## aluminum nitride, Ni_Al defect, charge -1, spin 1, about Cs symmetry, nucleus: Al with 4 N at 1.89 to 1.90 Å, 4.95 Å from the atom with the most spin
hybrid DFT (HSE06) results
²⁷Al C_Q: 0.75 MHz
quadrupole asymmetry parameter: 0.08
∫(ρ↑ − ρ↓) dV over the atom's Voronoi cell: 0.002 electrons
p-projected spin magnetization within the atom's PAW sphere: 0.001 electrons